With r2SCAN, we obtain for a neutral missing oxygen atom (v_O) in Ir1 Lu6 O12 [R3̄] (Wyckoff position 18f (0.03, 0.22, 0.4), in the O-rich limit) a formation energy before relaxation of 5.07 eV.

With r²SCAN+rVV10, we obtain for a neutral missing arsenic atom (v_As) in As4 Se8 Si1 [F4̄3m] (at the As-rich extreme) a formation energy before relaxation of 2.61 eV.

With r²SCAN+rVV10, we obtain for a neutral missing lanthanum atom (v_La) in Cu1 La1 Sb2 [P4/nmm] (at the La-rich extreme) a formation energy before relaxation of 5.12 eV and a change in total magnetic moment of 0.0 μ_B.

Calculations on a neutral missing rhodium atom (v_Rh) in B4 Rh8 Zn5 [Cmmm] (Wyckoff 8p, x = 0.17, y = 0.41, z = 0, Rh-rich growth) with r2SCAN yield a formation energy before relaxation of 2.21 eV and a change in total magnetic moment of 0.0 μ_B.

With r2SCAN, we obtain for a neutral missing silver atom (v_Ag) in 2H-AgAlO₂ (at the Ag-rich extreme) a formation energy before relaxation of 1.79 eV.

With r²SCAN+rVV10, we obtain for a neutral missing bismuth atom (v_Bi) in Bi2 O2 Sr5 [P4/mmm] (1d site (0.5, 0.5, 0.5), under Bi-rich conditions) a formation energy before relaxation of 3.64 eV.

With r2SCAN, we obtain for a neutral missing iron atom (v_Fe) in Al1 Co4 Fe3 [P4/mmm] (Wyckoff position 1a at (0, 0, 0), Fe-rich limit) (remark: ends as Co on Fe's site beside a vacancy of Co) a formation energy before relaxation of 3.02 eV and a change in total magnetic moment of -2.3 μ_B.

With r²SCAN+rVV10, we obtain for a neutral missing cadmium atom (v_Cd) in Be1 Cd3 Te4 [I4̄2m] (4d site (0, 0.5, 0.25), under Cd-rich conditions) a formation energy before relaxation of 3.14 eV and a change in total magnetic moment of 0.0 μ_B.